With rev-vdW-DF2, we obtain for Pt adsorbed on free-standing single-layer 2H-MoS<sub>2</sub> (remark: such values missed their lab check) a transition level above valence band (+1/0) of -0.24 eV, a transition level below conduction band (+1/0) of 1.96 eV, a transition level relative to the vacuum level (+1/0) of -6.40 eV, a transition level above valence band (0/-1) of 2.01 eV, a transition level below conduction band (0/-1) of -0.28 eV and a transition level relative to the vacuum level (0/-1) of -4.15 eV.

Calculations on one additional Al atom in a low-density amorphous SiO<sub>2</sub> network (averaged over cells with only the lowest-energy site of each counted) with DD-PBE0 on r2SCAN geometries (remark: not checked against measurements; the glass is a bond-switching model; charge or spin leaves the guest in some cells) yield a transition level above valence band (+2/+1) of 4.45 eV.

With HISS, we obtain for Va<sub>O</sub>-Ga<sub>Zn</sub> in InGaZnO<sub>4</sub> (IGZO) (No. 10) (ordered cation arrangement, at the O site with 2 Ga and 2 Zn nearest neighbours, mean distance 1.99 Å, net magnetization 1 μB in charge state +2 and 0 μB in charge state +1, metastable structure in charge state +2) (remark: one charge is never the lowest (negative U); the pair isn't bound at some charges; this method missed its lab check) a transition level above valence band (+2/+1) of 2.34 eV and a transition level below conduction band (+2/+1) of 1.71 eV.

Calculations on In on Zn's site in Zn2SnO4 (P4122) (on the 4a site with 6 O neighbours at a mean 2.13 Å) with r2SCAN with HSE06 band edges + a hydrogenic model with r2SCAN's band mass (remark: the host's gap may be too narrow; this method missed its lab check) yield a transition level above valence band (+1/0) of 3.24 eV and a transition level below conduction band (+1/0) of 0.03 eV.

Calculations on O<sub>i</sub>-Va<sub>Si</sub> in diamond cubic silicon (No. 227) (energetically preferred configuration in each charge state) with DFT-HSE06 yield a transition level above valence band (0/-1) of 0.90 eV, a pressure coefficient of the transition level's height above the valence band (0/-1) of 26 meV/GPa and a pressure coefficient of the transition level's depth below the conduction band (0/-1) of -43 meV/GPa.

With DFT-HSE06, we obtain for Co<sub>Hf</sub> in HfZrO<sub>4</sub> (HZO) (No. 7) (atomically ordered alloy, global-minimum geometry for each charge state q) (remark: not checked against measurements) a transition level above valence band (-2/-3) of 5.49 eV, a pressure coefficient of the transition level's height above the valence band (-2/-3) of 23 meV/GPa and a pressure coefficient of the transition level's depth below the conduction band (-2/-3) of -12 meV/GPa.

With rev-vdW-DF2, we obtain for P-for-Se substitution in suspended single-layer SnSe with puckered (phosphorene-like) structure (remark: depends on the cell's size; such values missed their lab check) a transition level above valence band (+1/0) of -0.25 eV, a transition level below conduction band (+1/0) of 1.26 eV and a transition level relative to the vacuum level (+1/0) of -4.78 eV.

With r2SCAN+rVV10 with spin–orbit coupling, we obtain for a vacancy of Zr in free-standing monolayer ZrNCl (β) (remark: such values missed their lab check) a transition level above valence band (0/-1) of 1.31 eV, a transition level below conduction band (0/-1) of 0.89 eV, a transition level relative to the vacuum level (0/-1) of -5.64 eV, a transition level above valence band (-1/-2) of 1.98 eV, a transition level below conduction band (-1/-2) of 0.21 eV and a transition level relative to the vacuum level (-1/-2) of -4.97 eV.

Calculations on Va<sub>C</sub>-O<sub>C</sub> in 4H-silicon carbide (energetically preferred configuration in each charge state) with DFT-HSE06 (remark: not checked against measurements) yield a transition level above valence band (+2/+1) of 1.34 eV, a pressure coefficient of the transition level's height above the valence band (+2/+1) of -4 meV/GPa and a pressure coefficient of the transition level's depth below the conduction band (+2/+1) of 7 meV/GPa.

With DD-RSH-CAM, we obtain for Ba on Y's site in cubic Y2O3 (Ia-3) (on the 8a site with 6 O neighbours at a mean 2.28 Å) (remark: a charge may not be stable; the host's gap may be too wide; this method missed its lab check) a transition level above valence band (+1/0) of 1.81 eV, a transition level below conduction band (+1/0) of 5.27 eV, a transition level above valence band (0/-1) of 1.98 eV and a transition level below conduction band (0/-1) of 5.10 eV.

With DFT-HSE06, we obtain for single H adatom on a freestanding 1T-ZrS<sub>2</sub> monolayer (remark: depends on the cell's size; the carrier is lower when delocalised; the same atoms are lower as another defect; such values missed their lab check) a transition level above valence band (0/-1) of 2.18 eV, a transition level below conduction band (0/-1) of -0.12 eV and a transition level relative to the vacuum level (0/-1) of -4.93 eV.

Calculations on substitutional Ag on the In site in freestanding InSe monolayer with dielectric-dependent range-separated hybrid r2SCAN (remark: such values missed their lab check) yield a transition level above valence band (0/-1) of 2.02 eV, a transition level below conduction band (0/-1) of 1.16 eV, a transition level relative to the vacuum level (0/-1) of -4.92 eV, a transition level above valence band (-1/-2) of 2.73 eV, a transition level below conduction band (-1/-2) of 0.45 eV and a transition level relative to the vacuum level (-1/-2) of -4.22 eV.